## ε-Fe2N-type ditungsten carbide(11-20) surface, d_slab = 10.4 Å
r²SCAN results
surface energy σ: 3.4 J/m²

## AgAl3(100) surface [P4/nmm, no. 129], d_slab = 7.2 Å
PBEsol results
surface energy σ: 1.1 J/m²

## ZrTiAs(100) surface [I4/mmm, no. 139], d_slab = 3.7 Å
r²SCAN results
surface energy σ: 2.0 J/m²

## Ag2GeS2Se(110) surface [Cmc21, no. 36], d_slab = 12.0 Å
r²SCAN+SOC results
remark: doubtful: it includes the strain energy of another functional's geometry
surface energy σ: 0.3 J/m²

## MgAl2GeO6(010) surface [C2/c, no. 15], d_slab = 10.2 Å
HISS results
remark: doubtful: it includes the strain energy of another functional's geometry
surface energy σ: 1.6 J/m²

## YCu4Al2 [I4/mmm], (101) surface, 4.0 Å film
PBEsol results
surface energy σ: 1.7 J/m²

## BaSr2Pd(001) surface [Cmcm, no. 63], d_slab = 15.5 Å
MACE-MPA-0 (machine-learned potential) results
surface energy σ: 0.2 J/m²

## LiCaGaN2(010) surface [P21/c, no. 14], d_slab = 3.4 Å
r²SCAN+D4 results
surface energy σ: 1.5 J/m²

## ScGeTaO6 [P42nm], (100) surface, 7.0 Å film
r²SCAN results
surface energy σ: 1.2 J/m²

## YbMn2Ge2 [I4/mmm], (100) surface, 3.9 Å film
PBEsol results
surface energy σ: 1.7 J/m²

## KCaBiI6 [P312], (11-20) surface, 7.9 Å film
r²SCAN results
surface energy σ: 0.2 J/m²

## AuAg5Zn6 [Cmmm], (010) surface, 6.6 Å film
PET-OMat-S (machine-learned potential) results
surface energy σ: 0.7 J/m²

## CuMnBiSe3(010) surface [P21/m, no. 11], d_slab = 7.8 Å
r²SCAN+rVV10 results
remark: not the ground state; doubtful: it includes the strain energy of another functional's geometry
surface energy σ: 0.4 J/m²

## BaSr2RhO5(010) surface [Immm, no. 71], d_slab = 5.9 Å
optPBE-vdW results
remark: doubtful: it includes the strain energy of another functional's geometry
surface energy σ: 1.5 J/m²

## SrLa4Se5 [I4/mmm], (001) surface, 15.1 Å film
r²SCAN+D3(BJ) results
remark: doubtful: it includes the strain energy of another functional's geometry
surface energy σ: 0.7 J/m²

## Rb2Te5 [C2/m], (110) surface, 20.2 Å film
rMS-RPBEl results
remark: doubtful: it includes the strain energy of another functional's geometry
surface energy σ: 0.1 J/m²

## Hf5TiN5(100) surface [C2/m, no. 12], d_slab = 9.4 Å
HSE06 results
remark: doubtful: it includes the strain energy of another functional's geometry
surface energy σ: 2.9 J/m²

## Zr4Ru [I4/m], (100) surface, 11.7 Å film
r²SCAN+SOC results
remark: doubtful: it includes the strain energy of another functional's geometry
surface energy σ: 2.0 J/m²

## TiRuO3 [P21/m], (001) surface, 13.4 Å film
SOGGA results
remark: doubtful: it includes the strain energy of another functional's geometry
surface energy σ: 0.8 J/m²

## CaZr4Zn5 [P4/mmm], (101) surface, 13.2 Å film
AM05 results
remark: doubtful: it includes the strain energy of another functional's geometry
surface energy σ: 1.9 J/m²

## RhZnSb(110) surface [F-43m, no. 216], d_slab = 8.6 Å
r²SCAN+D3(BJ) results
surface energy σ: 1.3 J/m²

## Gd2AgZn(110) surface [P4/mmm, no. 123], d_slab = 7.6 Å
r²SCAN results
surface energy σ: 1.0 J/m²

## Sc4RhGa3(110) surface [P4/mmm, no. 123], d_slab = 11.6 Å
PBEsol results
surface energy σ: 1.4 J/m²

## NbW2Mo8(110) surface [C2/m, no. 12], d_slab = 8.3 Å
vdW-DF2 results
remark: doubtful: it includes the strain energy of another functional's geometry
surface energy σ: 2.7 J/m²

## Sr2GeNAs(010) surface [P21/m, no. 11], d_slab = 3.9 Å
PET-MAD-S 1.6 (machine-learned potential) results
surface energy σ: 0.5 J/m²

## In3PAs2(100) surface [Imm2, no. 44], d_slab = 8.5 Å
LDA results
remark: doubtful: it includes the strain energy of another functional's geometry
surface energy σ: 0.7 J/m²

## Hf4Rh3Zn(100) surface [I4/mmm, no. 139], d_slab = 9.2 Å
PBEsol results
surface energy σ: 1.7 J/m²

## HfPt7(100) surface [I4/mmm, no. 139], d_slab = 5.9 Å
PET-OMat-S (machine-learned potential) results
surface energy σ: 2.0 J/m²

## ZrCoGe [Pnma], (001) surface, 7.1 Å film
PBEsol results
surface energy σ: 2.6 J/m²

## RaFAt [P4/nmm], (101) surface, 8.3 Å film
mBEEF results
remark: doubtful: it includes the strain energy of another functional's geometry
surface energy σ: 0.3 J/m²

## YPd3Au4(100) surface [I4/mmm, no. 139], d_slab = 10.2 Å
HSE12 results
remark: doubtful: it includes the strain energy of another functional's geometry
surface energy σ: 1.1 J/m²

## TaNbMoP3(010) surface [Cm, no. 8], d_slab = 8.2 Å
PBEsol results
surface energy σ: 2.7 J/m²